Within LAK, GeMg₂O₈SiZn₂ (Cm) (remark: doubtful: it includes the strain energy of another functional's geometry) is found to have a ΔH_mix relative to MgZnSiO₄ (Cm) and MgZnGeO₄ (Cm) of 3.797 meV per atom.